HSE06 hybrid DFT gives ScB3O6 (space group C2) a magnetic moment per atom of 0.00 Bohr magnetons per atom.
r2SCAN meta-GGA gives Ag₈InAl₇S₁₆ (space group I4̄, #82) a magnetic moment per atom of 0.00 Bohr magnetons per atom.
r2SCAN meta-GGA gives HfRe2 (space group P63/mmc) a magnetic moment per atom of 0.00 Bohr magnetons per atom.
r2SCANh gives Cd₇Si₈BiAs₄P₁₂ (space group P1, #1) a magnetic moment per atom of 0.00 Bohr magnetons per atom.
r2SCAN+rVV10 gives Sc₂Zr₃O₉ (space group C2/m, #12) a magnetic moment per atom of 0.00 Bohr magnetons per atom.
HSE06 hybrid DFT predicts that NaGeBO4 (space group I-4) has a magnetic moment per atom of 0.00 Bohr magnetons per atom.
r2SCAN meta-GGA predicts that Ti₃Rh₅ (space group Pbam, #55) has a magnetic moment per atom of 0.00 Bohr magnetons per atom.
r2SCAN meta-GGA predicts that Hf₂InGa₂ (space group P4/mbm, #127) has a magnetic moment per atom of 0.00 Bohr magnetons per atom.
HSE06 hybrid DFT gives MgAl₂SiN₄ (space group Pc, #7) a magnetic moment per atom of 0.00 Bohr magnetons per atom.
HSEsol gives MnCu₃Si₈P₁₂ (space group P1, #1) (remark: the magnetic order is undecided) a magnetic moment per atom of 0.20 Bohr magnetons per atom.
r2SCAN meta-GGA predicts that Rh₃BSb (space group P1̄, #2) has a magnetic moment per atom of 0.00 Bohr magnetons per atom.
r2SCAN+rVV10 gives Rb₂Ca₂Si₂O₇ (space group P3̄1m, #162) a magnetic moment per atom of 0.00 Bohr magnetons per atom.
r2SCAN meta-GGA predicts that YSc₂Mg₂ (space group I4/mmm, #139) has a magnetic moment per atom of 0.21 Bohr magnetons per atom.
r2SCAN+rVV10 predicts that PbSi3Te4 (space group Pm-3m) has a magnetic moment per atom of 0.00 Bohr magnetons per atom.
DFT (PBEsol) predicts that Heusler LuCu₂In (space group Fm3̄m, #225) has a magnetic moment per atom of 0.00 Bohr magnetons per atom.
r2SCAN+rVV10 gives Cd₃Zn₂TeSe₄ (space group Imm2, #44) a magnetic moment per atom of 0.00 Bohr magnetons per atom.
HSEsol gives In₁₅AlTe₈Se₁₆ (space group Cm, #8) a magnetic moment per atom of 0.00 Bohr magnetons per atom.
r2SCAN meta-GGA predicts that Ag2InTe3 (space group Cc) has a magnetic moment per atom of 0.00 Bohr magnetons per atom.
r2SCAN+rVV10 predicts that Sc2Se3 (space group Fddd) has a magnetic moment per atom of 0.00 Bohr magnetons per atom.
r2SCAN meta-GGA predicts that Sr7In3N2 (space group Cmmm) has a magnetic moment per atom of 0.00 Bohr magnetons per atom.
r2SCAN meta-GGA gives Ag24RhSb7O32 (space group P1) (remark: the magnetic order is undecided) a magnetic moment per atom of 0.03 Bohr magnetons per atom.
r2SCAN meta-GGA predicts that Pd₃As (space group I4̄, #82) has a magnetic moment per atom of 0.00 Bohr magnetons per atom.
r2SCAN+rVV10 predicts that NaCaAs (space group P4/nmm, #129) has a magnetic moment per atom of 0.00 Bohr magnetons per atom.
HSE06 hybrid DFT predicts that Sr₂CrZrO₆ (space group I4/m, #87) has a magnetic moment per atom of 0.00 Bohr magnetons per atom.
r2SCAN+rVV10 predicts that Tl₄OTe (space group P2₁/m, #11) has a magnetic moment per atom of 0.00 Bohr magnetons per atom.
r2SCAN meta-GGA predicts that Cr₅Si₃ (space group I4/mcm, #140) has a magnetic moment per atom of 0.00 Bohr magnetons per atom.
r2SCAN meta-GGA predicts that Co₂Pt₃ (space group I4/mmm, #139) has a magnetic moment per atom of 1.06 Bohr magnetons per atom.
OFR2 gives Mg₂Rh (space group I4/mmm, #139) a magnetic moment per atom of 0.00 Bohr magnetons per atom.
HSE06 hybrid DFT gives Cu₂ZnSiTe₂S₂ (space group C2, #5) a magnetic moment per atom of 0.00 Bohr magnetons per atom.
r2SCAN meta-GGA gives Zr₅Si₂As₂ (space group Cmce, #64) a magnetic moment per atom of 0.00 Bohr magnetons per atom.
r2SCAN meta-GGA gives InAs₂Se₆ (space group C2/c, #15) a magnetic moment per atom of 0.00 Bohr magnetons per atom.
r2SCAN+rVV10 predicts that sulvanite-type Cu3TaSe4 (space group P-43m) has a magnetic moment per atom of 0.00 Bohr magnetons per atom.